DFT results

With HSE06 hybrid DFT, we obtain for boron substituting for silicon paired with magnesium substituting for silicon in alpha-quartz SiO₂ (charge 0, spin 1/2, about C1 symmetry, nucleus: Mg with 4 O at 1.82 to 2.25 Å, part of the defect, 2.12 Å from the atom with the most spin) a ²⁵Mg quadrupolar coupling constant CQ of -25.1 MHz, a quadrupolar asymmetry parameter ηQ of 0.25, an atomic spin population (Voronoi partitioning) of -0.002 electrons, a Ns↑ − Ns↓ in the atom's PAW sphere of -0.001 electrons and a site-projected net spin of p character (PAW sphere) of -0.001 electrons.
Calculations on the gas-phase ion-pair formation e⁻ + 2-C4F6 → CF3CC⁻ + CF3⁺ + e⁻ (parent molecule: hexafluoro-2-butyne) with PBE0-D3(BJ)//ωB97X-D3(BJ) (remark: not checked against measurements) yield a minimum energy thermochemically required for the reaction at 0 K of 10.41 eV.